Simulation summary

Within ωB97M-V//r2SCAN+rVV10, the reaction Zn(NH3)* + NH3(g) → Zn(NH3)2* at a top Zn atom (originally bonded to 5 F) on ZnF2 (110) surface (1.65 nm² cell) (remark: not checked against measurements; a state may be metastable) is found to have a ΔE of ligand uptake of -0.29 eV.

A C atom (in C5H6F3O2; bonded to 3 F and C) of reacted trifluoroacetylacetone (enol) (turned into C5H6F3O2 (with H from the slab, on Si)) on Si(100)-(2×1) with the dangling bond of every dimer atom saturated by one H (coverage 0.85 per nm²) was studied in r2SCAN ΔSCF on r2SCAN+rVV10 geometries (remark: its lab check passed, but had no case like this; other products may be lower), where its C 1s core ionization energy (relative to the vacuum level of the surface with no adsorbate, calibrated using one experimental peak) equals 296.65 eV.

HF + GeF2(SiH3)2 → GeF3(SiH3) + SiH4 (in water) (undissociated molecules at 1 mol/L in pure water, no explicit solvent) was studied in ωB97M-V/C-PCM//B3LYP-D4 (remark: checked against only a few measurements), where its change in Gibbs energy on reaction at 25 °C equals -57.6 kJ mol⁻¹.

Within r2SCAN+rVV10, the reaction OH* + CF3COOH → O2CCF3* + H2O (surface group's replacement) on hydroxylated (111) surface of MgO with 13.1 bridging OH nm⁻² (0.91 nm² cell) (remark: the saddle covers only a later part of the step; the saddle may be that of another motion) is found to have a ΔZPE of the activation barrier, relative to the path's initial state of 0.00 eV and a ZPE(TS) − ZPE(separated reactants) of -0.02 eV.